formula  case  theory  remark  Se-Cl internuclear distance [Å]  Se-N internuclear distance [Å]  ∠Cl–Se–N [°]
gaseous SeCl(NEt2)⁺  doublet, cation of: chloro(diethylamido)selenium  ωB97X-D3(BJ)  the ion is at best metastable  2.100  1.779  101